Computed values

With ωB97M-V//r2SCAN+rVV10, we obtain for the reaction [C4H9O3P]H* + RuO4 → [C4H9O3P]ORuO2(OH)* at a full inhibitor layer of butylphosphonic acid (bound by BuPO3H2 + OH* → PC4H10O3* + H2O; 0.7 per nm²) on methylated amorphous SiO2 with 2.8 Si-CH3/nm² and 1.4 OH/nm² (model of SiOCH) (surface cell area 1.45 nm²) (remark: not checked against measurements; its electronic state is in doubt; one patch of a glass that a learned potential made; the slab may have a lower form) an apparent activation energy relative to the separated reactants of 0.73 eV and a surface reaction barrier starting from the adsorbed state of 1.13 eV.
With optB88-vdW//r2SCAN+rVV10, we obtain for the reaction [C5H6O2]H* + Hf(OtBu)4 → [C5H6O2]Hf(OtBu)3* + tBuOH (Hf(OtBu)4 = tetrakis(tert-butoxo)hafnium) at a full inhibitor layer of acetylacetone (enol) (bound by Hacac → C5H7O2* + ½ H2; 2.5 per nm²), less one molecule per cell, on clean Ru(0001) (surface cell area 1.57 nm²) (remark: not checked against measurements; an unconfirmed saddle) an apparent activation energy relative to the separated reactants of -0.71 eV and a surface reaction barrier starting from the adsorbed state of 0.81 eV.
With r2SCAN+rVV10, we obtain for the reaction N-H* + Ru(C6H6)(chd) → N-Ru(C6H6)(chd·H)* (Ru(C6H6)(chd) = (benzene)(1,3-cyclohexadiene)ruthenium) at a full inhibitor layer of acetylacetone (enol) (bound by Hacac + NH2* → C5H7O2* + NH3; 3.4 per nm²) on amorphous Si3N4 with surface densities of 4.3 NH2 and 4.3 NH per nm² (surface cell area 1.16 nm²) (remark: not checked against measurements; from a constrained structure, not a true saddle; its edge-sharing tetrahedra may be unusually reactive; one patch of a glass that a learned potential made; the slab has a lower form) an apparent activation energy relative to the separated reactants of 5.50 eV, a surface reaction barrier starting from the adsorbed state of 6.12 eV and a ΔE_TS = E_TS(with inhibitor) − E_TS(without inhibitor), best site on each surface of 4.57 eV.
With rev-vdW-DF2//r2SCAN+rVV10, we obtain for the reaction HfCl4 → HfCl3* + Cl* at a full inhibitor layer of pyridine (bound by pyridine → C5H4N* + ½ H2; 4.7 per nm²), less one molecule per cell, on clean W(110) (surface cell area 1.48 nm²) (remark: not checked against measurements; a higher saddle may lie on the way; the inhibitors move aside, over an unknown barrier) an apparent activation energy relative to the separated reactants of -0.73 eV, a surface reaction barrier starting from the adsorbed state of 1.65 eV and a ΔE_TS = E_TS(with inhibitor) − E_TS(without inhibitor), best site on each surface of 1.89 eV.
With rev-vdW-DF2//r2SCAN+rVV10, we obtain for the reaction Mo(C6H6)2 → Mo(C6H6)* + C6H6 on amorphous Al2O3 with 7.2 OH per nm² (1.11 nm² cell) (remark: r2SCAN+rVV10 missed its lab check on barriers; a higher saddle may lie on the way; a lower path may exist; a structure isn't fully relaxed; one patch of a glass that a learned potential made; the slab has a lower form) an apparent activation energy relative to the separated reactants of 1.07 eV.
With r2SCAN+rVV10, we obtain for the reaction O-H* + Hf(NMe2)4 → O-Hf(NMe2)3* + HNMe2 (Hf(NMe2)4 = tetrakis(dimethylamido)hafnium) at a full inhibitor layer of (dimethylamino)trimethylsilane (bound by SiMe3(NMe2) + H* → SiC3H9* + C2H7N; 2.5 per nm²), less one molecule per cell, on amorphous HfO2 with 6.7 OH/nm² (surface cell area 1.19 nm²) (remark: not checked against measurements; from a constrained structure, not a true saddle; one patch of a glass that a learned potential made) an apparent activation energy relative to the separated reactants of -1.21 eV and a ΔE_TS = E_TS(with inhibitor) − E_TS(without inhibitor), best site on each surface of 0.85 eV.